{"compound": "InGaZnO₄ (amorphous, low density, 5.53 g/cm³)", "system": "In atom (bonded to 6 O; 3.59 Å from the defect) at interstitial H (charge -1; as H on metal; nearest metals Zn at 1.8 Å, In at 1.9 Å, Ga at 2.6 Å, Zn at 2.7 Å and Ga at 3.4 Å)", "method": "LAK on r2SCAN geometries", "remark": "such values missed their lab check, which had only other elements; a learned potential made the glass; usually not the lowest form at this charge", "¹¹⁵In quadrupole coupling C_Q (eQV_zz/h) [MHz]": -195}